First-principles data

Task: estimate the r2SCAN meta-GGA result for rhombohedral BiScS3 (R3c).
Answer: maximum polar-mode LO frequency ωLO 354 1/cm

Task: estimate the r2SCAN meta-GGA result for rhombohedral BaPbF6 (barium hexafluoroplumbate) (R-3).
Answer: ε_inf 2.58, ionic contribution to the dielectric constant 7.06, index of refraction 1.61, optical anisotropy Δn 0.057, reflectivity below the band gap 0.054 and electronic polarizability 9.94 Å³ per formula unit

Q: What does r2SCAN meta-GGA give for La2Ti2O7 (Cmc21)?
A: The na is 2.318, the nb is 2.217 and the index of refraction for c-polarized light is 2.275.

Task: estimate the r2SCAN meta-GGA result for monoclinic CaCu(SeO3)2 (calcium copper selenite) (C2/c) (for T = 300 K).
Answer: 50% thermal conductivity accumulation frequency at 100 nm grain size 68 1/cm and 90% thermal conductivity accumulation frequency at 100 nm grain size 205 1/cm

Q: What does r2SCAN meta-GGA give for monoclinic CuInMo2O8 (C2/c)?
A: The hull distance is 0.0 meV/atom, the energy of cohesion is 5.22 eV/atom and the crystallographic density Dx is 6.04 g/cc.

Q: What does PBEsol on HSE06 bands + SOC give for electron transport in chalcopyrite CuBSe2?
A: The drift mobility at room temperature is 750 cm²/Vs, the weighted mobility μw at room temperature is 200 cm²/Vs, the diffusivity D (T = 300 K) is 19 cm²/s, the transport relaxation time τ at room temperature is 180 fs, the acoustic phonon contribution to resistivity (to the nearest 5%) is 25 and the conductivity mass (300 K) is 0.41 m_0.

Q: What does r2SCAN meta-GGA give for tetragonal MgAl2GeN4 (I-42m)?
A: The mean phonon frequency ⟨ω⟩ for Mg atoms is 359 1/cm, the mean phonon frequency ⟨ω⟩ for Al atoms is 428 1/cm, the mean phonon frequency ⟨ω⟩ for Ge atoms is 283 1/cm and the mean phonon frequency ⟨ω⟩ for N atoms is 604 1/cm.

Q: What does r2SCAN meta-GGA give for rhombohedral Bi3O3(AsO4) (R3m) (remark: signs depend on the cell's orientation)?
A: The Pockels tensor component r33 is 10.9 pm/V, the Pockels tensor component r51 is 6.23 pm/V, the Pockels tensor component r13 is 5.74 pm/V and the Pockels tensor component r22 is 1.09 pm/V.

Task: estimate the r2SCAN + SOC result for holes in Cu2GaAlSe4 (I-4) (remark: The undoped crystal's own electrons and holes change the coefficient by 10 μV/K or more up to 10¹⁸ per cm³ at 900 K, and the second set's often at heavier doping and lower temperature too. Those values hang on the gap, and on giving electrons and holes the same relaxation time. r2SCAN usually makes a gap too narrow. HSE06 gives these bands a gap of 1.73 eV).
Answer: highest power factor normalised by the relaxation time at room temperature with a Seebeck coefficient of magnitude no less than 100 microvolts per K 12 ×10¹⁰ W/(m K² s)

Task: estimate the r2SCAN meta-GGA result for orthorhombic Ca3BCNCl2 (Pnma) (for T = 600 K).
Answer: median vg (heat carriers, lowest-κ direction) 2.3 km s⁻¹ and median relaxation time of heat-carrying phonons along the lowest-κ direction 2.3 ps

Q: What does r2SCAN meta-GGA give for orthorhombic BaGaON (Pca21)?
A: The hole Fröhlich coupling constant is 3.29, the binding energy of the hole polaron is 149 meV and the effective LO phonon energy ħω_LO is 42 meV.

Task: estimate the HSE06 + SOC result for hole transport in hexagonal BaReH9 (barium nonahydridorhenate) (P63/mmc).
Answer: thermopower at room temperature for a doping level of 1e+18 cm⁻³ 449 μV K⁻¹, thermopower at room temperature for a doping level of 1e+19 cm⁻³ 256 μV K⁻¹, thermopower at room temperature for a doping level of 1e+20 cm⁻³ 101 μV K⁻¹ and thermopower at room temperature for a doping level of 1e+21 cm⁻³ 53 μV K⁻¹

Q: What does r2SCAN + SOC give for hole transport in orthorhombic ordered In0.5Al0.5N (Pmc21)?
A: The thermopower at 900 K for a doping level of 1e+18 cm⁻³ is 739 μV K⁻¹, the thermopower at 900 K for a doping level of 1e+19 cm⁻³ is 542 μV K⁻¹, the thermopower at 900 K for a doping level of 1e+20 cm⁻³ is 347 μV K⁻¹ and the thermopower at 900 K for a doping level of 1e+21 cm⁻³ is 179 μV K⁻¹.

Task: estimate the r2SCAN+rVV10 result for hexagonal ordered W0.5Mo0.5Te0.5Se1.5 (P-6m2) (for T = 300 K).
Answer: median phonon group velocity (heat-carrying modes, κ_max direction) 2.1 km s⁻¹ and median relaxation time τ of the heat carriers in the direction of maximum thermal conductivity 44 ps

Q: What does r2SCAN+rVV10 give for CsAuSe (Cmcm)?
A: The pressure coefficient of the highest-frequency mode is 6.1 cm-1/GPa, the Grüneisen parameter of the highest-frequency mode is 0.45, the minimum Grüneisen coefficient of vibrational modes with wavenumbers of at least 50 cm-1 is -0.3 and the modulus of volume elasticity is 17 GPa.

Task: estimate the r2SCAN meta-GGA result for tetragonal Na5Ho4Si4O16F (I-4) (remark: without LO-TO splitting).
Answer: highest-frequency Γ mode without LO–TO splitting 981 1/cm